Calculated properties

With GW (G0W0 from PBEsol), we obtain for Ca2MgS3 (Immm, no. 71) a calculated smallest direct gap of 4.505 eV.
Calculations on the (100) surface of ZrRhCuSi2 (I-4m2) (7.5 Å film) with PBEsol yield a work function of 4.49 eV.
With PBEsol, we obtain for neutral Al(i) in ScAl2 (Cmmm, no. 65) (72 atoms/cell) a density of states within about 0.4 eV of the Fermi level of 0.412 states/eV per atom.
Calculations on WVS3Se (Imm2) with r2SCAN yield a density of states within about 0.4 eV of the Fermi level of 0.134 states/eV per atom, a spin polarisation near the Fermi level of -54.05 % and a largest spin moment on one atom of 1.011 μB.
Calculations on GdIrIn (P31m, no. 157) with HSEsol yield a density of states within about 0.4 eV of the Fermi level of 0.517 states/eV per atom, a spin polarisation near the Fermi level of 9.81 % and a largest spin moment on one atom of 7.121 μB.
With MACE-MPA-0 (machine-learned potential), we obtain for a neutral Ga-on-Cr antisite in Zn2Cr3GaSe8 (R-3m) (28-atom cell, from the pure elements) (remark: not the ground state) a formation energy of 0.35 eV.
With r2SCAN, we obtain for TiRh2 (Cmmm, no. 65) a volume of 14.2 Å³ per atom.
Calculations on Se(Cl) (site 1 of 2) in CsK2InCl6 (R3, no. 146) (1/18 substitution) with mBJ yield a net spin moment of the cell of 1 μB and a largest spin moment on one atom of 0.654 μB.
Calculations on a 2D slab of Hf2ZrTiSe8 (P2, no. 3) (2-layer slab) with r2SCAN+D3(BJ) yield an electron affinity of 5.29 eV.
Calculations on Nb substituting for Ta in LaTa4O12 (Im-3m) (1 in 8) with PBEsol yield a density of states within about 0.4 eV of the Fermi level of 0.388 states/eV per atom.
With HSE06, we obtain for SrCaCo4B4 (F222, no. 22) a calculated band gap of 0.00 eV.
Calculations on a (001) slab of KLiO (Cmce, no. 64) (9.6 Å thick film) with HSE06 yield a mean distance to the nearest neighbour of 2.051 Å, a distance between the film's outermost nuclei of 8.105 Å and a shortest distance between two atoms of 1.703 Å.
Calculations on Zr substituting for Ti in HfTiMn4 (F-43m) (1 in 4) with r2SCAN (remark: doubtful) yield a lattice constant a of 6.938 Å, a mean distance from the doped site to its 16 nearest neighbours of 2.936 Å and a change in volume per atom of 1.400 %.
Calculations on half-Heusler ZrRuSb with PBEsol yield a density of states within about 0.2 eV of the Fermi level of 1.369 states/eV per atom and a mean Fermi velocity of 2.773 10⁵ m/s.
With HSE06, we obtain for neutral V(N) (next to 4 In) in ordered In0.75Al0.25N (Pmm2, no. 25) (32 atoms/cell) a calculated widest gap near the Fermi level of 2.212 eV and a calculated gap between filled and empty levels of 0.000 eV.
Calculations on Mo substituting for Si in A15 V3Si (Pm-3n) (1 in 8) with r2SCAN yield a substitution energy of 1.69 eV.
With r2SCAN, we obtain for the (001) surface of Pd2AuCu2 (C2/m) (8.6 Å film) a density of states within about 0.2 eV of the Fermi level of 0.384 states/eV per atom.
With HSE06, we obtain for Al4Co4Ni4CuAg3 (Immm, no. 71) (remark: doubtful: it relaxed to a cell whose proportions differ from the given one's by over 8%) a calculated band gap of 0.00 eV.
Calculations on S(As) in chromium diarsenide (Pnn2, no. 34) (1/24 substitution) with HSE06 (remark: doubtful: it includes the strain energy of another functional's geometry) yield a substitution energy of -0.70 eV.
Calculations on MgNiIn5 (P4/mmm, no. 123) with r2SCAN+SOC yield a density of states within about 0.4 eV of the Fermi level of 0.402 states/eV per atom.
With r2SCAN+D4, we obtain for neutral V(Se) (site 1 of 3) in Ga8TeSe3S4 (Pm, no. 6) (32 atoms/cell) a calculated widest gap near the Fermi level of 0.419 eV and a calculated gap between filled and empty levels of 0.419 eV.
Calculations on neutral Pd(Mg) in MgZrPd (P31m, no. 157) (27 atoms/cell) with r2SCAN yield a density of states within about 0.4 eV of the Fermi level of 0.775 states/eV per atom.
With PBEsol, we obtain for N substituting for C in SrMo2Si2C (P4/mmm) (1 in 4) a substitution energy of -1.31 eV.
With LDA, we obtain for neutral V(O) in YTaN2O (Pmc21, no. 26) (40-atom cell, μi = μi(pure element)) (remark: doubtful: it includes the strain energy of another functional's geometry) a formation energy of 6.13 eV.
With r2SCAN, we obtain for Hf substituting for Ta (site 1 of 4) in Ti3Ta4SiC4 (P3m1) (1 in 16) a density of states within about 0.4 eV of the Fermi level of 0.417 states/eV per atom.
Calculations on N(S) (next to 1 Ga and 3 Rh) in Rh5GaS8 (F222, no. 22) (1/16 substitution) with PBEsol yield a density of states within about 0.4 eV of the Fermi level of 0.437 states/eV per atom.
Calculations on Ru(Rh) (site 1 of 3) in Sr2LaRh4Sb3 (C222, no. 21) (1/12 substitution) with PBEsol yield a density of states within about 0.4 eV of the Fermi level of 0.633 states/eV per atom.
Calculations on ZrTiCSe (P-6m2, no. 187) with HSE06 yield a density of states within about 0.4 eV of the Fermi level of 0.223 states/eV per atom.
With PBEsol, we obtain for a thin (110)-oriented layer of TiFe2Rh (roughly 8 Å in thickness, outermost Fe sites occupied by Mn) (remark: doubtful) a net magnetic moment of 1.29 μB per atom.
With optB86b-vdW, we obtain for BaAg4Zn (P-6m2) a density of states within about 0.4 eV of the Fermi level of 0.422 states/eV per atom.
Calculations on Ag substituting for Ge in beta-Ge3N4 (P63/m) (5.56% Ag) with r2SCAN yield a net spin moment of the cell of 3 μB and a largest spin moment on one atom of 0.610 μB.
With PBEsol, we obtain for a (100) slab of Mn3Ni (I4/mmm, no. 139) (7.0 Å thick film) (remark: doubtful) a mean distance to the nearest neighbour of 2.407 Å, a distance between the film's outermost nuclei of 5.351 Å and a shortest distance between two atoms of 2.383 Å.